{"formula": "gas-phase dissociation TeH(tBu)⁺ → TeH + tBu⁺", "xc": "ωB97M-V//ωB97X-D3(BJ)", "remark": "not checked against measurements", "fragmentation energy at 0 K [eV]": 0.59}
{"formula": "gas-phase reaction PtO(OH)₂⁻ → Pt(OH)₂⁻ + O", "xc": "ωB97M-V//ωB97X-D3(BJ)", "remark": "not checked against measurements", "fragmentation energy at 0 K [eV]": 3.16}
{"formula": "gas-phase dissociation InMe(OMe)2⁺ → InMe(OMe) + OCH3⁺ (rearranged)", "xc": "ωB97M-V//ωB97X-D3(BJ)", "remark": "not checked against measurements", "fragmentation energy at 0 K [eV]": 1.75}
{"formula": "gas-phase dissociation GeMe3Cl⁺ → GeMe3⁺ + Cl", "xc": "ωB97M-V//ωB97X-D3(BJ)", "remark": "not checked against measurements", "fragmentation energy at 0 K [eV]": 1.21}
{"formula": "gas-phase dissociation ZrCl3(OEt)⁻ → ZrCl3⁻ + OEt", "xc": "ωB97M-V//ωB97X-D3(BJ)", "remark": "not checked against measurements; a ground state's spin is unsure; a structure keeps a stray imaginary mode", "fragmentation energy at 0 K [eV]": 4.55}
{"formula": "the gas-phase dissociation SiH2I⁺ → SiH2 + I⁺", "xc": "ωB97M-V//ωB97X-D3(BJ)", "remark": "not checked against measurements", "fragmentation energy at 0 K [eV]": 4.85}
{"formula": "gas-phase dissociation CF3OCF=CF2⁻ → CF3OCFCF + F⁻", "case": "parent molecule: perfluoro(methyl vinyl ether)", "xc": "ωB97M-V//ωB97X-D3(BJ)", "remark": "not checked against measurements", "fragmentation energy at 0 K [eV]": 2.50}
{"formula": "gas-phase dissociation SnMeF⁺ → SnF + CH3⁺", "xc": "ωB97M-V//ωB97X-D3(BJ)", "remark": "not checked against measurements", "fragmentation energy at 0 K [eV]": 3.48}
{"formula": "RhFCl⁺ + F dissociation pathway of isolated RhF₂Cl⁺", "xc": "ωB97M-V//ωB97X-D3(BJ)", "remark": "not checked against measurements; a ground state's spin is unsure", "fragmentation energy at 0 K [eV]": 2.28}
{"formula": "the gas-phase dissociation LiBr⁻ → Li + Br⁻", "xc": "ωB97M-V//ωB97X-D3(BJ)", "remark": "not checked against measurements", "fragmentation energy at 0 K [eV]": 1.44}
{"formula": "BI⁺ + I dissociation pathway of isolated BI₂⁺", "xc": "ωB97M-V//ωB97X-D3(BJ)", "remark": "not checked against measurements", "fragmentation energy at 0 K [eV]": 4.52}
{"formula": "loss of H₂O⁺ from gaseous InCl(OH₂)⁺ to leave neutral InCl", "xc": "ωB97M-V//ωB97X-D3(BJ)", "remark": "not checked against measurements", "fragmentation energy at 0 K [eV]": 4.28}
{"formula": "cleavage of free Co(CO)(NO)(PF₃)⁺ into Co(CO)(NO) and PF₃ with the charge remaining on Co(CO)(NO)", "xc": "ωB97M-V//ωB97X-D3(BJ)", "remark": "not checked against measurements; spin-contaminated", "fragmentation energy at 0 K [eV]": 1.02}
{"formula": "gas-phase fragmentation of the rearranged CFBr₃⁺ cation to CFBr₂⁺ and atomic bromine", "xc": "ωB97M-V//ωB97X-D3(BJ)", "remark": "not checked against measurements", "fragmentation energy at 0 K [eV]": 0.12}
{"formula": "gas-phase dissociation AlMe2(PH3)⁺ → AlMe(PH3) + CH3⁺", "xc": "ωB97M-V//ωB97X-D3(BJ)", "remark": "not checked against measurements", "fragmentation energy at 0 K [eV]": 6.65}
{"formula": "gas-phase dissociation SiCl3(OSiMe3)⁻ → SiCl3 + OSiMe3⁻", "xc": "ωB97M-V//ωB97X-D3(BJ)", "remark": "not checked against measurements", "fragmentation energy at 0 K [eV]": 3.35}
{"formula": "gas-phase bond cleavage in RuO₂⁻ yielding RuO + O⁻", "xc": "ωB97M-V//ωB97X-D3(BJ)", "remark": "not checked against measurements; unsure, as CCSD(T) disagrees", "fragmentation energy at 0 K [eV]": 6.02}
{"formula": "the gas-phase dissociation CH3Cl⁻ (in loosely held pieces) → CH3⁻ + Cl", "xc": "ωB97M-V//ωB97X-D3(BJ)", "remark": "not checked against measurements", "fragmentation energy at 0 K [eV]": 3.69}
{"formula": "gas-phase fragmentation [SnCl₂(C₂H₄)]⁻ (weakly associated fragments) → [SnCl(C₂H₄)]⁻ + Cl", "xc": "ωB97M-V//ωB97X-D3(BJ)", "remark": "not checked against measurements", "fragmentation energy at 0 K [eV]": 3.53}
{"formula": "gas-phase dissociation Zn(Me-amd)2⁻ (rearranged) → Zn(Me-amd) + Me-amd⁻", "case": "Me-amd: N,N'-dimethylacetamidinato", "xc": "ωB97M-V//ωB97X-D3(BJ)", "remark": "not checked against measurements; the ion is at best metastable", "fragmentation energy at 0 K [eV]": 1.59}
{"formula": "fragmentation pathway [GeFBr₃]⁺ → GeBr₃ + [F]⁺ (gas phase)", "xc": "ωB97M-V//ωB97X-D3(BJ)", "remark": "not checked against measurements", "fragmentation energy at 0 K [eV]": 11.71}
{"formula": "the gas-phase dissociation CHI3⁺ (rearranged) → CHI2 + I⁺", "xc": "ωB97M-V//ωB97X-D3(BJ)", "remark": "not checked against measurements", "fragmentation energy at 0 K [eV]": 3.09}
{"formula": "gas-phase dissociation Ir(MeCp)(chd)⁻ (rearranged) → Ir(chd) + MeCp⁻", "case": "chd: 1,3-cyclohexadiene", "xc": "ωB97M-V//ωB97X-D3(BJ)", "remark": "not checked against measurements; the ion is at best metastable", "fragmentation energy at 0 K [eV]": 3.15}
{"formula": "the gas-phase dissociation Te(tBu)F⁺ → TeF⁺ + tBu", "xc": "ωB97M-V//ωB97X-D3(BJ)", "remark": "not checked against measurements", "fragmentation energy at 0 K [eV]": 3.19}
{"formula": "the gas-phase dissociation RhI(CO)3⁻ → Rh(CO)3 + I⁻", "xc": "ωB97M-V//ωB97X-D3(BJ)", "remark": "not checked against measurements", "fragmentation energy at 0 K [eV]": 1.38}
{"formula": "gas-phase bond cleavage in SnFCl₃⁻ yielding SnFCl₂ + Cl⁻", "xc": "ωB97M-V//ωB97X-D3(BJ)", "remark": "not checked against measurements", "fragmentation energy at 0 K [eV]": 2.47}
{"formula": "fragmentation pathway [HfH₃]⁺ → HfH₂ + [H]⁺ (gas phase)", "xc": "ωB97M-V//ωB97X-D3(BJ)", "remark": "not checked against measurements; spin-contaminated", "fragmentation energy at 0 K [eV]": 9.29}
{"formula": "gas-phase dissociation SnCp(OH)⁻ (rearranged) → Sn(OH) + Cp⁻", "xc": "ωB97M-V//ωB97X-D3(BJ)", "remark": "not checked against measurements", "fragmentation energy at 0 K [eV]": 1.37}
{"formula": "gas-phase dissociation Ir(iPr-amd)(CO)2⁻ → Ir(CO)2 + iPr-amd⁻", "case": "iPr-amd: N,N'-diisopropylacetamidinato", "xc": "ωB97M-V//ωB97X-D3(BJ)", "remark": "not checked against measurements", "fragmentation energy at 0 K [eV]": 2.56}
{"formula": "OH⁻ loss from VO(OH)₂⁻ to form VO(OH) in the gas phase", "xc": "ωB97M-V//ωB97X-D3(BJ)", "remark": "not checked against measurements; unsure, as CCSD(T) disagrees", "fragmentation energy at 0 K [eV]": 4.22}
{"formula": "fragmentation pathway [NbH₃]⁺ → NbH₂ + [H]⁺ (gas phase)", "xc": "ωB97M-V//ωB97X-D3(BJ)", "remark": "not checked against measurements", "fragmentation energy at 0 K [eV]": 8.22}
{"formula": "the gas-phase dissociation InHMe2⁻ → InHMe⁻ + CH3", "xc": "ωB97M-V//ωB97X-D3(BJ)", "remark": "not checked against measurements", "fragmentation energy at 0 K [eV]": 1.77}